First-principles data

crystal	case	theory	remark	result
Dy contact to β-Ga$_{2}$O$_{3}$(001)	-	r²SCAN with HSE06 band edges	this method failed its lab check; 4f levels left out	Schottky barrier height for electrons -0.06 eV; Schottky barrier height for holes 4.25 eV
Y$_{3}$Zr on an Al$_{2}$O$_{3}$ substrate	-	r²SCAN with HSE06 band edges	a learned potential made the glass; doubtful	Schottky barrier height for holes 4.979 eV
Pm-3m RuAl(110) on Pm-3m CsCl(110)	-	r²SCAN+rVV10	-	smallest cross-interface atomic separation 2.63 Å; interfacial dipole shift 2.72 eV
interstitial chlorine at the interface between C49-TiSi$_{2}$(021) and Si(110)	1.19×10¹⁴ cm⁻²	hybrid DFT (HSE06)	another sort of site lies lower; the contact is strongly strained; an idealized interface; the same calculation in r2SCAN failed its lab check	E$_{rel}$ of an interstitial in bulk Si vs. the main interface site 3.74 eV; energy of an interstitial at the interface relative to the main interface site 0.00 eV; interstitial site energy inside C49-TiSi$_{2}$, referenced to the main interface site 6.24 eV
Au$_{2}$Ga contact to diamond(001)	-	r²SCAN with HSE06 band edges	this method failed its lab check	Schottky barrier height for electrons 4.52 eV; Schottky barrier height for holes 0.78 eV
monoclinic ZrO$_{2}$(110) on an orthorhombic BaGeO$_{3}$(001) substrate	-	r²SCAN+rVV10	-	work of separation 1.22 J m-2; smallest cross-interface atomic separation 2.19 Å; interfacial dipole shift 1.51 eV
V$_{5}$Si$_{3}$ contact to Si(110)	-	r²SCAN with HSE06 band edges	this method failed its lab check	Schottky barrier height for electrons 0.54 eV; Schottky barrier height for holes 0.58 eV
Co(0001) on ZnTiO3(10−14) (ilmenite structure)	-	r²SCAN+rVV10	this method failed a lab check: a work of adhesion's change between two substrates	work of separation 1.46 J m-2; effective work of adhesion min(W$_{sep}$, 2γ_metal) 1.46 J m-2; equilibrium wetting angle θ$_{eq}$ 115 degrees